Simulation summary

compound & symmetry & case & method & result \\
\hline
YRu2 & P63/mmc & (10-10) surface, 13.5 Å film & MS1 & density of states within about 0.2 eV of the Fermi energy 1.178 states/eV per atom \\
sodium ozonide & #44 & - & PBEsol+D3(BJ) & density of states within about 0.2 eV of the Fermi energy 0.344 states/eV per atom; average electron speed at the Fermi level 2.186 10⁵ m/s \\